Calculated properties

Task: estimate the r2SCAN shifted to the HSE06 gap result for Li₂K₂SiO₄ [No. 2].
Answer: index of refraction at 28° to the b-axis for a wavelength of 589 nm 1.58, refractive index at 589 nm for light polarized at 15° to a 1.59 and 589 nm refractive index for polarization 22° off the c-axis 1.60

Task: estimate the r2SCAN+rVV10 shifted to the HSE06 gap result for C₁₆H₁₄N₄O₃S [No. 2].
Answer: refractive index nearly perpendicular to (100) at a wavelength of 589 nm 1.60, 589 nm refractive index for polarization 42° off the c-axis 1.94 and index of refraction at 45° to the b-axis for a wavelength of 589 nm 2.21

Q: What does r2SCAN+rVV10 shifted to the HSE06 gap give for C₁₀H₁₄Cl₄CoN₄ [No. 15]?
A: The refractive index at 589 nm for light polarized at 28° to a is 1.61, the n_b(589 nm) is 1.76 and the 589 nm refractive index for polarization 21° off the c-axis is 1.81.

Q: What does r2SCAN+rVV10 shifted to the HSE06 gap give for C₁₀H₁₀N₂S₆ [No. 2]?
A: The 589 nm refractive index for polarization 19° off the c-axis is 2.35, the refractive index at 589 nm for light polarized at 25° to a is 1.87 and the index of refraction at 19° to the b-axis for a wavelength of 589 nm is 2.57.

Q: What does r2SCAN shifted to the HSE06 gap give for PbLi₂GeSe₂S₂ [No. 5]?
A: The refractive index at 589 nm for light polarized nearly perpendicular to the ab plane is 2.82, the n_b(589 nm) is 2.88 and the refractive index at 589 nm for light polarized at 9° to a is 2.99.

Task: estimate the r2SCAN+rVV10 shifted to the HSE06 gap result for ScAgKCl₆ [No. 5].
Answer: refractive index at 589 nm for light polarized at 38° to a 1.63, 589 nm refractive index for polarization 42° off the c-axis 2.03 and n_b(589 nm) 2.26

Q: What does r2SCAN+U shifted to the HSE06 gap give for FeVSbO6 [P42nm]?
A: The refractive index for 589 nm light polarised normal to the c axis is 2.33 and the n_c(589 nm) is 2.43.

Q: What does r2SCAN shifted to the HSE06 gap give for henmilite (Ca₂CuB₂O₁₂H₁₂) [No. 2]?
A: The 589 nm refractive index for polarization 9° off the c-axis is 1.55, the refractive index at 589 nm for light polarized at 22° to a is 1.59 and the index of refraction at 20° to the b-axis for a wavelength of 589 nm is 1.60.

Task: estimate the r2SCAN+rVV10 shifted to the HSE06 gap result for C₁₆H₁₆I₂O₁₄Zn₂ [No. 5].
Answer: refractive index at 589 nm for light polarized at 15° to a 1.72, n_b(589 nm) 1.80 and 589 nm refractive index for polarization 24° off the c-axis 1.88

Task: estimate the r2SCAN shifted to the HSE06 gap result for USc₃Li₃Se₈ [No. 166].
Answer: refractive index for 589 nm light polarised normal to the c axis 2.21 and n_c(589 nm) 2.51

Q: What does r2SCAN+rVV10 shifted to the HSE06 gap give for SnNa₂GeCl₆ [No. 146]?
A: The refractive index for 589 nm light polarised normal to the c axis is 1.89 and the n_c(589 nm) is 1.87.

Task: estimate the r2SCAN shifted to the HSE06 gap with spin–orbit coupling result for BiAgRb₂ [No. 63].
Answer: refractive index for 589 nm light polarised parallel to the a-axis 2.87, n_b(589 nm) 4.49 and n_c(589 nm) 3.85

Q: What does r2SCAN shifted to the HSE06 gap give for LaTa7O19 [P-6c2]?
A: The refractive index for 589 nm light polarised normal to the c axis is 2.19 and the n_c(589 nm) is 2.27.

Q: What does r2SCAN shifted to the HSE06 gap give for CuInHfS3 [P21/m]?
A: The refractive index at 589 nm for light polarized at 3° to a is 3.21, the n_b(589 nm) is 3.39 and the refractive index at 589 nm for light polarized nearly perpendicular to the ab plane is 3.52.

Task: estimate the r2SCAN+rVV10 shifted to the HSE06 gap result for C₁₂H₄Cl₈CrN₂ [No. 15].
Answer: refractive index at 589 nm for light polarized at 33° to a 1.96, n_b(589 nm) 2.92 and 589 nm refractive index for polarization 26° off the c-axis 3.22

Q: What does r2SCAN+rVV10 shifted to the HSE06 gap give for AlP3N3HBr4Cl6 [P-1]?
A: The refractive index at 589 nm for light polarized at 40° to a is 1.74, the 589 nm refractive index for polarization 46° off the c-axis is 1.77 and the index of refraction at 39° to the b-axis for a wavelength of 589 nm is 1.81.

Q: What does r2SCAN shifted to the HSE06 gap give for Au₃K₅Rb₂O₂ [No. 139]?
A: The refractive index for 589 nm light polarised normal to the c axis is 2.17 and the n_c(589 nm) is 2.35.

Q: What does r2SCAN+rVV10 shifted to the HSE06 gap give for PaTb₃K₃S₈ [No. 166]?
A: The refractive index for 589 nm light polarised normal to the c axis is 2.31 and the n_c(589 nm) is 2.03.

Q: What does r2SCAN+rVV10 shifted to the HSE06 gap give for SrMo₂O₁₁Se₂ [No. 2]?
A: The n(589 nm) for E ⊥ bc is 2.00, the 589 nm refractive index for polarization 4° off the c-axis is 2.17 and the index of refraction at 3° to the b-axis for a wavelength of 589 nm is 2.21.

Q: What does r2SCAN+U shifted to the HSE06 gap give for AgNi2RuO6 [R3]?
A: The refractive index for 589 nm light polarised normal to the c axis is 2.99 and the n_c(589 nm) is 3.12.

Task: estimate the r2SCAN shifted to the HSE06 gap result for SrAl2H8 [C2/m].
Answer: refractive index at 589 nm for light polarized nearly perpendicular to the ab plane 1.82, refractive index at 589 nm for light polarized at 8° to a 1.84 and n_b(589 nm) 1.85

Task: estimate the r2SCAN shifted to the HSE06 gap result for SnZn₂K₄Ge [No. 38].
Answer: refractive index for 589 nm light polarised parallel to the a-axis 5.01, n_b(589 nm) 3.49 and n_c(589 nm) 4.75

Task: estimate the r2SCAN shifted to the HSE06 gap result for Sr₂LiGeH [No. 11].
Answer: refractive index at 589 nm for light polarized at 28° to a 3.60, n_b(589 nm) 3.37 and 589 nm refractive index for polarization 46° off the c-axis 3.65

Q: What does r2SCAN+rVV10 shifted to the HSE06 gap give for SrCaZnSbAs [Cmc21]?
A: The refractive index for 589 nm light polarised parallel to the a-axis is 3.61, the n_b(589 nm) is 3.59 and the n_c(589 nm) is 3.71.